Simulation summary

LiCu2Si (space group Fm-3m), (110) surface, 6.0 Å film by HSE12s -> electronic density of states near the Fermi level (within about 0.2 eV) 0.333 states/eV per atom
ScRuNiSi<sub>2</sub>(100) slab (space group I-4m2, no. 119), film thickness 5.8 Å by DFT (r2SCAN) -> electronic density of states near the Fermi level (within about 0.2 eV) 0.572 states/eV per atom
NbRh (space group P2/m), (001) surface, 11.3 Å film by DFT (PBEsol) -> electronic density of states near the Fermi level (within about 0.2 eV) 0.816 states/eV per atom
Pd<sub>3</sub>Cu<sub>2</sub>(001) slab (space group P4/mmm, no. 123), film thickness 9.0 Å by DFT (PBEsol) (remark: doubtful) -> electronic density of states near the Fermi level (within about 0.2 eV) 1.275 states/eV per atom
Mg8La, (110) film, about 14 Å thick ({100} on the underlying cubic axes) by BEEF-vdW -> electronic density of states near the Fermi level (within about 0.2 eV) 0.631 states/eV per atom
LaVN2 (space group P3121), (10-10) surface, 6.4 Å film by DFT (PBEsol) -> electronic density of states near the Fermi level (within about 0.2 eV) 0.613 states/eV per atom, spin polarisation near the Fermi level 12.87 %, maximum site-projected spin moment 0.519 Bohr magnetons
LaRuCo<sub>2</sub>(11-20) slab (space group R3m, no. 160), film thickness 4.1 Å by DFT (r2SCAN) -> electronic density of states near the Fermi level (within about 0.2 eV) 0.661 states/eV per atom, spin polarisation near the Fermi level -28.90 %, maximum site-projected spin moment 2.071 Bohr magnetons
Co8Al (space group I4/mmm) by hybrid DFT (HSE06) -> electronic density of states near the Fermi level (within about 0.2 eV) 0.374 states/eV per atom, spin polarisation near the Fermi level -40.60 %, maximum site-projected spin moment 1.877 Bohr magnetons